Simulation summary

[r2SCAN on HSE06 geometries] monoclinic HfO2, barium–tantalum complex (BaHf–TaHf), charge 0, spin 1/2, about C1 symmetry, nucleus: O with 3 Hf at 2.05 to 2.12 Å, 2.67 Å from the atom with the most spin (remark: this charge is never the stable one; in a test radical the isotropic part was over 25% off the all-electron value): ¹⁷O isotropic hyperfine coupling constant = -7.54 MHz, anisotropic part b of the ¹⁷O hyperfine interaction (A∥ = a_iso + 2b) = -4.78 MHz
[PBEsol on HSE06 geometries] α-Al2O3, platinum-for-aluminum substitution (PtAl), charge +2, spin 1/2, about C1 symmetry, nucleus: O with 4 Al at 1.85 to 2.00 Å, 3.49 Å from the atom with the most spin: ¹⁷O isotropic hyperfine coupling constant = -2.26 MHz, anisotropic part b of the ¹⁷O hyperfine interaction (A∥ = a_iso + 2b) = -6.77 MHz, ¹⁷O NQCC = 1.74 MHz, Voronoi spin population of the atom = 0.041 electrons
[PBEsol on HSE06 geometries] monoclinic ZrO2, carbon–yttrium complex (CO–YZr), charge +2, spin 1/2, on the O site with 3 Zr at a mean 2.09 Å, about C1 symmetry, nucleus: O with 1 C at 1.40 Å and 3 Zr at 2.24 to 2.57 Å, 1.4 Å from the atom with the most spin: ¹⁷O isotropic hyperfine coupling constant = -3.54 MHz, anisotropic part b of the ¹⁷O hyperfine interaction (A∥ = a_iso + 2b) = -13.3 MHz, ¹⁷O NQCC = -6.96 MHz, Voronoi spin population of the atom = 0.090 electrons